Simulation summary

formula	space group	system	theory	calculated band gap [eV]
intermetallic Hf2AgPdCu2	I4/mmm	-	HSE06	0.0
NaCl-type DySe	-	-	r²SCAN	0.0
intermetallic V2CrMn	Fm-3m	(1 1 0) surface plane, 4.0 Å thick film	LDA	0.0
tetragonal KBH4	-	-	SG4	6.0